Simulation summary

Crystal  System  Theory  Remark  Result
isolated neutral Ru–Xe atom pair  lowest electronic state found, head-on collision, by centre-of-mass energy  scalar-relativistic PBE0  not checked against measurements  distance of closest approach (at 1 eV) 2.338 Å; distance of closest approach (at 3 eV) 2.061 Å; distance of closest approach (at 10 eV) 1.790 Å; distance of closest approach (at 30 eV) 1.528 Å; distance of closest approach (at 100 eV) 1.239 Å; distance of closest approach (at 300 eV) 0.979 Å
an isolated pair of neutral Na and Ta atoms  lowest electronic state found, head-on collision, by centre-of-mass energy  scalar-relativistic CCSD(T)  not checked against measurements; lacks spin-orbit coupling, which matters here; less sure, as one determinant describes the pair poorly  distance of closest approach (at 1 eV) 2.177 Å; distance of closest approach (at 3 eV) 1.913 Å; distance of closest approach (at 10 eV) 1.558 Å
an isolated pair of neutral Se and Au atoms  lowest electronic state found, head-on collision, by centre-of-mass energy  scalar-relativistic PBE0  not checked against measurements  distance of closest approach (at 1000 eV) 0.691 Å; distance of closest approach (at 3000 eV) 0.509 Å
isolated neutral S–Rh atom pair  lowest electronic state found, head-on collision, by centre-of-mass energy  scalar-relativistic Hartree-Fock  not checked against measurements  distance of closest approach (at 1 eV) 1.823 Å; distance of closest approach (at 3 eV) 1.692 Å; distance of closest approach (at 10 eV) 1.479 Å; distance of closest approach (at 30 eV) 1.254 Å; distance of closest approach (at 100 eV) 1.006 Å; distance of closest approach (at 300 eV) 0.790 Å
isolated neutral N–Bi atom pair  lowest electronic state found, head-on collision, by centre-of-mass energy  scalar-relativistic ωB97M-V  not checked against measurements  distance of closest approach (at 1000 eV) 0.4918 Å; distance of closest approach (at 3000 eV) 0.3273 Å
isolated neutral Au–Au diatomic system  lowest electronic state found, head-on collision, by centre-of-mass energy  scalar-relativistic r²SCAN  not checked against measurements  distance of closest approach (at 1000 eV) 0.792 Å; distance of closest approach (at 3000 eV) 0.596 Å
isolated neutral He–Zr atom pair  lowest electronic state found, head-on collision, by centre-of-mass energy  scalar-relativistic MP2  not checked against measurements  distance of closest approach (at 1000 eV) 0.2559 Å; distance of closest approach (at 3000 eV) 0.1445 Å
isolated neutral Sc–Fe atom pair  lowest electronic state found, head-on collision, by centre-of-mass energy  scalar-relativistic LDA  not checked against measurements  distance of closest approach (at 1000 eV) 0.502 Å; distance of closest approach (at 3000 eV) 0.3364 Å
isolated neutral V–Y atom pair  lowest electronic state found, head-on collision, by centre-of-mass energy  scalar-relativistic CCSD(T)  not checked against measurements  distance of closest approach (at 10 eV) 1.501 Å; distance of closest approach (at 30 eV) 1.289 Å; distance of closest approach (at 100 eV) 1.035 Å; distance of closest approach (at 300 eV) 0.806 Å; distance of closest approach (at 1000 eV) 0.574 Å; distance of closest approach (at 3000 eV) 0.3951 Å
isolated neutral B–Lu atom pair  lowest electronic state found, head-on collision, by centre-of-mass energy  scalar-relativistic ωB97M-V  not checked against measurements  distance of closest approach (at 1000 eV) 0.4102 Å; distance of closest approach (at 3000 eV) 0.2674 Å
isolated neutral O–Ar atom pair  lowest electronic state found, head-on collision, by centre-of-mass energy  scalar-relativistic ωB97M-V  not checked against measurements  distance of closest approach (at 1000 eV) 0.3438 Å; distance of closest approach (at 3000 eV) 0.2098 Å
isolated neutral Ca–Te atom pair  lowest electronic state found, head-on collision, by centre-of-mass energy  scalar-relativistic MP2  not checked against measurements  distance of closest approach (at 1 eV) 2.071 Å; distance of closest approach (at 3 eV) 1.969 Å; distance of closest approach (at 10 eV) 1.757 Å; distance of closest approach (at 30 eV) 1.474 Å; distance of closest approach (at 100 eV) 1.157 Å; distance of closest approach (at 300 eV) 0.865 Å
isolated neutral As–Rh atom pair  lowest electronic state found, head-on collision, by centre-of-mass energy  scalar-relativistic PBE0  not checked against measurements  distance of closest approach (at 1 eV) 1.731 Å; distance of closest approach (at 3 eV) 1.664 Å; distance of closest approach (at 10 eV) 1.525 Å; distance of closest approach (at 30 eV) 1.341 Å; distance of closest approach (at 100 eV) 1.105 Å; distance of closest approach (at 300 eV) 0.872 Å
isolated neutral Cd–Te atom pair  lowest electronic state found, head-on collision, by centre-of-mass energy  scalar-relativistic PBE0  not checked against measurements  distance of closest approach (at 1 eV) 2.108 Å; distance of closest approach (at 3 eV) 1.976 Å; distance of closest approach (at 10 eV) 1.756 Å; distance of closest approach (at 30 eV) 1.511 Å; distance of closest approach (at 100 eV) 1.233 Å; distance of closest approach (at 300 eV) 0.990 Å
isolated neutral Au–Bi atom pair  lowest electronic state found, head-on collision, by centre-of-mass energy  scalar-relativistic CCSD(T)  not checked against measurements; lacks spin-orbit coupling, which matters here  distance of closest approach (at 1 eV) 2.070 Å; distance of closest approach (at 3 eV) 1.980 Å; distance of closest approach (at 10 eV) 1.808 Å; distance of closest approach (at 30 eV) 1.594 Å; distance of closest approach (at 100 eV) 1.329 Å
isolated neutral W–Bi atom pair  lowest electronic state found, head-on collision, by centre-of-mass energy  scalar-relativistic r²SCAN  not checked against measurements; lacks spin-orbit coupling, which matters here  distance of closest approach (at 1 eV) 2.078 Å; distance of closest approach (at 3 eV) 1.994 Å; distance of closest approach (at 10 eV) 1.823 Å; distance of closest approach (at 30 eV) 1.598 Å; distance of closest approach (at 100 eV) 1.305 Å
an isolated pair of neutral Lu and Ir atoms  lowest electronic state found, head-on collision, by centre-of-mass energy  scalar-relativistic PBE0  not checked against measurements; lacks spin-orbit coupling, which matters here  distance of closest approach (at 1 eV) 1.728 Å; distance of closest approach (at 3 eV) 1.681 Å; distance of closest approach (at 10 eV) 1.571 Å; distance of closest approach (at 30 eV) 1.410 Å; distance of closest approach (at 100 eV) 1.190 Å
isolated neutral Li–Kr atom pair  lowest electronic state found, head-on collision, by centre-of-mass energy  scalar-relativistic ωB97M-V  not checked against measurements  distance of closest approach (at 1 eV) 1.979 Å; distance of closest approach (at 3 eV) 1.666 Å; distance of closest approach (at 10 eV) 1.343 Å; distance of closest approach (at 30 eV) 1.038 Å; distance of closest approach (at 100 eV) 0.710 Å; distance of closest approach (at 300 eV) 0.4884 Å
isolated neutral As–Tl atom pair  lowest electronic state found, head-on collision, by centre-of-mass energy  scalar-relativistic Hartree-Fock  not checked against measurements; lacks spin-orbit coupling, which matters here  distance of closest approach (at 1 eV) 2.216 Å; distance of closest approach (at 3 eV) 2.017 Å; distance of closest approach (at 10 eV) 1.740 Å; distance of closest approach (at 30 eV) 1.463 Å; distance of closest approach (at 100 eV) 1.179 Å
isolated neutral O–K atom pair  lowest electronic state found, head-on collision, by centre-of-mass energy  scalar-relativistic r²SCAN  not checked against measurements  distance of closest approach (at 1 eV) 1.487 Å; distance of closest approach (at 3 eV) 1.385 Å; distance of closest approach (at 10 eV) 1.176 Å; distance of closest approach (at 30 eV) 0.963 Å; distance of closest approach (at 100 eV) 0.748 Å; distance of closest approach (at 300 eV) 0.559 Å
isolated neutral Mn–Br atom pair  lowest electronic state found, head-on collision, by centre-of-mass energy  scalar-relativistic Hartree-Fock  not checked against measurements  distance of closest approach (at 1000 eV) 0.562 Å; distance of closest approach (at 3000 eV) 0.3902 Å
an isolated pair of neutral Tc atoms  lowest electronic state found, head-on collision, by centre-of-mass energy  scalar-relativistic LDA  not checked against measurements  distance of closest approach (at 1 eV) 1.543 Å; distance of closest approach (at 3 eV) 1.512 Å; distance of closest approach (at 10 eV) 1.432 Å; distance of closest approach (at 30 eV) 1.301 Å; distance of closest approach (at 100 eV) 1.102 Å; distance of closest approach (at 300 eV) 0.900 Å
an isolated pair of neutral Cu and Zr atoms  lowest electronic state found, head-on collision, by centre-of-mass energy  scalar-relativistic MP2  not checked against measurements; less sure, as one determinant describes the pair poorly  distance of closest approach (at 1 eV) 1.835 Å; distance of closest approach (at 3 eV) 1.712 Å; distance of closest approach (at 10 eV) 1.504 Å; distance of closest approach (at 30 eV) 1.281 Å; distance of closest approach (at 100 eV) 1.029 Å
an isolated pair of neutral Ge and Pt atoms  lowest electronic state found, head-on collision, by centre-of-mass energy  scalar-relativistic LDA  not checked against measurements; lacks spin-orbit coupling, which matters here  distance of closest approach (at 1 eV) 1.653 Å; distance of closest approach (at 3 eV) 1.613 Å; distance of closest approach (at 10 eV) 1.513 Å; distance of closest approach (at 30 eV) 1.357 Å; distance of closest approach (at 100 eV) 1.133 Å; distance of closest approach (at 300 eV) 0.905 Å